DFT results

When W substituting for Nb in TaNbRu4Rh2 in P4/mmm (1 in 4) is calculated with HSEsol, the mean density of states in a window of roughly ±0.4 eV centred on E<sub>F</sub> is 0.691 states/eV per atom.